Computed values

4L WSe$_2$ in the AbA/CaC/AcA/CbC configuration, stacking sequence read from the bottom up, capital letters denote anions by rev-vdW-DF2 (remark: not checked against measurements) → lattice constant a (taken from the isolated layer and kept fixed) 3.299 Å, interlayer binding energy per interface 22.65 meV/Å^2, potential step (top vacuum minus bottom vacuum) 0.0 mV, 2D sheet polarization normal to the plane (positive toward the top) 0.000 pC/m
amorphous multicomponent oxide with In, Ga and Zn cations in a mole ratio of 1:3:2, O atom (of a hydroxyl; neighbours Ga at 1.85 Å (which has 4 O), Zn at 2.12 Å (5 O); H at 0.968 Å; 0.97 Å from the defect) at interstitial H (charge +1; as a hydroxyl; nearest metals Ga at 2.4 Å, Zn at 2.5 Å, Zn at 2.8 Å, Zn at 2.9 Å and Zn at 2.9 Å), broadened by 1 eV, energy scale aligned to the experimental peak of ZnO by r2SCAN with a full core hole (remark: not checked against measurements; a learned potential made the glass) → absolute height of the 1st of 2 peaks in the oxygen K-edge absorption spectrum 1.54 Mb, cross section at the 2nd of 2 maxima in the O K-edge NEXAFS 0.61 Mb
the aqueous cleavage of the Si-Cl bond of Si(OSiH3)2(OH)-Cl (a cluster model of SiO2 with leftover Cl) by F⁻, 3 further explicit waters, etchant at 1 mol/L, associative path by DLPNO-CCSD(T)/CBS//B3LYP-D4 plus ωB97M-V/SMD solvation (remark: this method missed its lab check; the change with temperature is unreliable) → log10(k$_{Eyring}$/s⁻¹) per bond at 80 °C with 1 mol/L etchant 6.4
reaction HCOOH* → HCO* + OH* on Ru(0001) precovered with 1.3 PhEt per nm², 1.59 nm² cell, PhEt: ethylbenzene by harmonic transition-state theory on RPBE//rev-vdW-DF2 (remark: any barrier to entering the layer is left out) → decadic logarithm of the reactive sticking coefficient at 300 °C in the absence of blocking by the layer -8.6